Calculations on K2CuNbS4 (No. 70) (geometry from r2SCAN plus rVV10 nonlocal correlation) with LC-ωPBE yield a calculated band gap of 7.85 eV.